Within PBEsol, CsCl-type ruthenium monosilicide (110) (thickness t = 4.1 Å) is found to have a surface energy of 2.1 J/m2.

Within PBEsol, Sb substituting for Mg in rutile MgF2 [P42/mnm] (1 in 8) is found to have a calculated widest gap near the Fermi level of 3.346 eV and a calculated gap between filled and empty levels of 0.643 eV. Measurements on undoped MgF2 (P42/mnm) find an optical gap of 11.8 eV (single crystal, approximate one-photon absorption edge).

Within PBEsol, TiTaSi<sub>4</sub> [P2/c] is found to have a formation energy of -0.6 eV/atom.

fluorite-type Al<sub>2</sub>Cu (111) (thickness t = 13.2 Å) was studied in PBEsol, where its density of states within about 0.2 eV of the Fermi level equals 0.406 states/eV per atom.